Q: What does PBEsol give for ordered ZnTe₀.₂₅Se₀.₇₅ (space group R3m, No. 160)?
A: The hole eff. mass (directional harmonic avg.) is 0.224 mₑ, the polycrystalline shear modulus in the Voigt-Reuss-Hill approximation is 27.30 GPa, the Hill-averaged Young's modulus is 71.15 GPa, the elastic stiffness coefficient c11 is 102.8 GPa and the elastic stiffness coefficient c12 is 41.30 GPa.